Crystal	Method	Result
OV (q = 0) with three side-site C atoms in zinc-blende SiC under applied strain components of 0%, 0% and −1%	VASP (PBE, k-mesh)	zero-phonon energy E_ZPL 0.8405 eV; HR factor S 0.463
C_B(-1,-2) C_B(0,-1) C_B(0,0) C_N(-1,-2) C_N(0,-1) C_N(0,0) defect in hBN under (+2, +2)% strain	ΔSCF with r2SCAN (spin-purified singlet)	zero-phonon energy E_ZPL 2.117 eV